Q: What does r2SCAN meta-GGA give for tetragonal Sr$_{4}$GeSi (space group P4/mmm, No. 123)?
A: The shear modulus is 20 GPa and the Young's modulus is 48 GPa.

Task: estimate the DFT (PBEsol) result for orthorhombic Ca$_{7}$CuZn$_{8}$O$_{16}$ (space group Pmn2$_{1}$, No. 31).
Answer: shear modulus 56 GPa and Young's modulus 144 GPa

Q: What does r2SCAN meta-GGA give for Mg3BN3 (space group P63/mmc)?
A: The shear modulus is 41 GPa and the Young's modulus is 110 GPa.

Task: estimate the r2SCAN meta-GGA result for hexagonal YCu$_{2}$ (space group P6/mmm, No. 191).
Answer: shear modulus 21 GPa and Young's modulus 58 GPa

Experiment gives Lu2O3 (Ia-3) a shear modulus of 69.31 GPa (Mn2O3 type, polycrystal, 293 K, 96% dense, resonance) and a Young's modulus of 200 GPa (ceramic).
Q: What does r2SCAN meta-GGA give for C-type lutetium sesquioxide?
A: The shear modulus is 75 GPa and the Young's modulus is 195 GPa.

Task: estimate the r2SCAN+rVV10 result for rhombohedral Mg$_{3}$ZnO$_{4}$ (space group R$\bar{3}$m, No. 166).
Answer: shear modulus 114 GPa and Young's modulus 281 GPa

Task: estimate the r2SCAN meta-GGA result for rhombohedral KMg$_{4}$P$_{3}$ (space group R$\bar{3}$m, No. 166).
Answer: shear modulus 31 GPa and Young's modulus 75 GPa

Task: estimate the r2SCAN+rVV10 result for cubic KTcO$_{3}$ (space group Pm$\bar{3}$m, No. 221).
Answer: shear modulus 126 GPa and Young's modulus 315 GPa

Q: What does r2SCAN meta-GGA give for monoclinic CuAlSi$_{2}$N$_{4}$ (space group Pc, No. 7)?
A: The shear modulus is 130 GPa and the Young's modulus is 328 GPa.

Q: What does r2SCAN meta-GGA give for La2YGa (space group P4/mmm)?
A: The shear modulus is 31 GPa and the Young's modulus is 74 GPa.

Q: What does r2SCAN+U give for triclinic Mn$_{2}$ScSbO$_{6}$ (space group P1, No. 1)?
A: The shear modulus is 57 GPa and the Young's modulus is 150 GPa.

Task: estimate the r2SCAN+D4 result for triclinic Li$_{4}$Ge(C$_{6}$H$_{4}$O$_{2}$N)(C$_{6}$H$_{4}$O$_{3}$N)$_{3}$·4H$_{2}$O (space group P1, No. 1).
Answer: shear modulus 8 GPa and Young's modulus 22 GPa

Q: What does r2SCAN+rVV10 give for cubic La$_{3}$ScO (space group Pm$\bar{3}$m, No. 221)?
A: The shear modulus is 32 GPa and the Young's modulus is 82 GPa.

Q: What does r2SCAN meta-GGA give for hexagonal CsNb$_{7}$W$_{2}$Si$_{18}$N$_{36}$ (space group P$\bar{6}$m2, No. 187)?
A: The shear modulus is 42 GPa and the Young's modulus is 104 GPa.

Q: What does r2SCAN+U give for orthorhombic barium cuprate (space group Cmcm, No. 63)?
A: The shear modulus is 36 GPa and the Young's modulus is 95 GPa.

Task: estimate the r2SCAN meta-GGA result for trigonal RbHf$_{5}$N$_{6}$ (space group P$\bar{3}$m1, No. 164).
Answer: shear modulus 109 GPa and Young's modulus 275 GPa

Task: estimate the r2SCAN+rVV10 result for tetragonal CaY$_{2}$O$_{2}$ (space group I4/mmm, No. 139).
Answer: shear modulus 25 GPa and Young's modulus 63 GPa

Q: What does r2SCAN+rVV10 give for triclinic PbHg$_{10}$TcTe$_{4}$S$_{8}$ (space group P1, No. 1)?
A: The shear modulus is 10 GPa and the Young's modulus is 27 GPa.

Q: What does r2SCAN meta-GGA give for cubic Co$_{2}$GaGe (space group Fm$\bar{3}$m, No. 225)?
A: The shear modulus is 57 GPa and the Young's modulus is 154 GPa.

Task: estimate the DFT (PBEsol) result for tetragonal Ni$_{11}$CuSn$_{2}$Te$_{4}$ (space group P4mm, No. 99).
Answer: shear modulus 46 GPa and Young's modulus 122 GPa

Task: estimate the r2SCAN+rVV10 result for monoclinic LiGdHg$_{7}$Zn$_{7}$Se$_{8}$S$_{8}$ (space group Cm, No. 8).
Answer: shear modulus 15 GPa and Young's modulus 42 GPa

Task: estimate the r2SCAN meta-GGA result for cubic Hf$_{6}$Ni$_{7}$Ga$_{16}$ (space group Fm$\bar{3}$m, No. 225).
Answer: shear modulus 73 GPa and Young's modulus 188 GPa

Q: What does r2SCAN meta-GGA give for monoclinic Sc$_{8}$WN$_{10}$ (space group C2/m, No. 12)?
A: The shear modulus is 152 GPa and the Young's modulus is 366 GPa.

Task: estimate the r2SCAN meta-GGA result for monoclinic Ti$_{2}$Ta$_{4}$C$_{5}$ (space group C2/m, No. 12).
Answer: shear modulus 182 GPa and Young's modulus 442 GPa